DFT results

We ran DFT-HSE06 on Cu2NiSn3 [No. 65] and found that its density of states within about 0.2 eV of the Fermi energy is 0.312 states/eV per atom.
We ran vdW-DF-cx on NiSiZr [No. 62] (remark: doubtful: the average over energy may be far from the value at the Fermi level itself, and can even change the other way) and found that its density of states within about 0.4 eV of the Fermi energy is 0.487 states/eV per atom.
We ran DFT-HSE06 on ordered IrSnSe0.5S0.5 [No. 7] (-2.4% isotropic strain within the (010) plane) and found that its cell parameter a is 6.158 angstrom, its b lattice parameter is 6.355 angstrom, its c is 6.184 angstrom, its ρ_calc is 10.87 g/cm3, its mean NN distance is 2.438 angstrom and its distance from sulfur to the closest atom in its first coordination shell is 2.327 angstrom.
We ran DFT-PBEsol on F6FeIn [No. 166] (remark: not the ground state) and found that its density of states within about 0.2 eV of the Fermi energy is 0.152 states/eV per atom, its near-E_F spin polarization is 86.06 % and its maximum atom-resolved spin moment is 3.922 μB.
When FeKSe3 [No. 166] is calculated with TASK, the theoretical band gap E_g is 0.0 eV.
When CN4Ta5 [No. 166] (at 4.5 GPa) is calculated with MACE-MPA-0 (machine-learned potential), the volume is 11 Å³ per atom.
When AgGa5 [No. 140] is calculated with PET-OMat-S (machine-learned potential), the ΔH_f is 0.0 eV per atom.
We ran EAM (force field) on Al3Co4Ti2 [No. 164] (remark: without LO-TO splitting) and found that its highest-frequency Γ mode without LO–TO splitting is 280 1/cm.